Simulation summary

PBE run on Ge3Si3N8 (Pm) finished: V/N = 11.6 Å³ per atom
LDA run on B2 N1 P1 (P-6m2, #187), under an applied pressure of 2 GPa finished: orientationally averaged effective hole mass (harmonic average) = 0.096 m0
PBE run on Cl2 Hf4 P2 Se3 Te1, two-dimensional structure finished: calculated minimum direct energy gap = 0.224 eV
PET-MAD-S 1.6 (machine-learned potential) run on Li2 Nb1 O6 Ta1 (R3, #146), +0.75% shear, axes [11-20] and [0001] finished: strain energy per atom = 0.098 meV/atom, shear stress σ_s = 0.470 GPa